According to WC, PdIn$_{2}$ in Fddd, orthorhombic has an average DOS within approximately ±0.4 eV of the Fermi level of 0.358 states/eV per atom.
At the r²SCAN level, lanthanum substituting for titanium in gamma-TiAl in P4/mmm, tetragonal (site fraction 1/16) shows an average DOS within approximately ±0.4 eV of the Fermi level of 0.823 states/eV per atom.